First-principles data

At the BLYP+D3 level, NaLiO2 in Cmcm (remark: doubtful: it includes the strain energy of another functional's geometry) shows an E_mix (ref. LiO and NaO, both P63/mmc) of 99.26 meV per atom.
At the BLYP+D3 level, monoclinic Li3NaO4 in C2/m, no. 12 (remark: doubtful: it includes the strain energy of another functional's geometry) shows an E_mix (ref. LiO and NaO, both P63/mmc) of 56.27 meV per atom.